Formula; Symmetry; System; Method; Remark; ΔE_sub [eV]
hexagonal Y2CN2O2; P63/mmc; Al replacing C, site fraction 1/6; optB88-vdW; doubtful: it includes the strain energy of another functional's geometry; 2.72